Computed values

Sn2O3 (P21/c) (-1.5% biaxial strain in the (001) plane) was studied in r2SCAN, where its static dielectric constant equals 17.3.

CdZn2S2Se (I-4m2) was studied in HSE06, where its computed smallest direct gap equals 2.445 eV.

Within MACE-MPA-0 (machine-learned potential), CaAg3Ga2 (Cmmm) (-1% biaxial strain in the (001) plane) is found to have a volume of 20.0 Å³ per atom.

Rb2SeBr4 (I4/mmm) was studied in rSCAN, where its computed smallest direct gap equals 2.116 eV.

Within r2SCAN, LiAuO2 (Cmcm) is found to have a formation energy of -0.88 eV per atom.

Ba6In2ON (Fm-3m) was studied in HSE06, where its volume equals 34.1 Å³ per atom.

CdZn7Se2Te6 (Pmm2) (+0.8% biaxial strain in the (010) plane) was studied in r2SCAN, where its energy relative to the unstrained cell equals 1.072 meV/atom and its mean in-plane stress, positive in tension equals 0.768 GPa.

TiSi4TaC6 (P3m1) was studied in r2SCAN, where its formation energy equals -0.19 eV per atom.

MgHf2Au3 (P4/mmm) (at 10 GPa) was studied in r2SCAN, where its lattice constant a equals 3.077 Å, its lattice constant c equals 11.00 Å, its density equals 15.49 g/cm³, its mean distance to the nearest neighbour equals 2.822 Å, its shortest distance from Au to its first shell of neighbours equals 2.754 Å and its longest distance from Au to its first shell of neighbours equals 3.077 Å.

GaAl5Sb6 (C222) was studied in r2SCAN, where its transverse speed of sound in a polycrystal equals 2.724 km/s and its elastic Debye temperature equals 291.8 K.

MgBe2SeS2 (Cc) (-2.4% uniaxial strain along [001]) was studied in HSE06, where its lattice constant a equals 6.297 Å, its lattice constant b equals 11.31 Å, its lattice constant c equals 6.188 Å, its density equals 2.926 g/cm³, its mean distance to the nearest neighbour equals 2.166 Å and its shortest distance from Mg to its first shell of neighbours equals 2.397 Å.

ordered Si0.5Ge0.1Sn0.4 (R3m) was studied in PBEsol, where its elastic Debye temperature equals 330.0 K.